DFT results

Formula  System  Method  Remark  Solute-to-nearest-Ru distance for the S solute [angstrom]  Solute-to-nearest-Ti distance for the S solute [angstrom]  Q_Bader(S solute) [e]  Sulfur solute atomic volume from Voronoi analysis [Å³]
S at the coincidence-site interface joining Ru(0001) to TiN(001)  minimum-energy site, areal solute density 1/1.01 nm⁻², commensurate 16:11 surface cells, θ = 4.3°, ε(TiN) = 3.1%, -0.2%  DFT (r2SCAN)  an idealized interface, with no sites tried inside the TiN  2.34  2.62  -0.76  13.5